We ran r2SCAN+rVV10 on a gain peak (mostly the umbrella of CH3 bonded to Si) in the infrared difference spectrum (after less before, reacting groups only, field normal to the surface, 20 cm-1 line width) of the step O-H* + SiMe3(NMe2) → O-SiMe3* + HNMe2 on hydroxylated (001)-oriented monoclinic HfO2 surface with 7.6 × 10¹⁴ bridging OH/cm² (in-plane cell area of 1.1 nm²) (remark: such values missed their lab check in r2SCAN+rVV10; the product may have lower forms) and found that its harmonic vibrational frequency is 1262 cm^-1.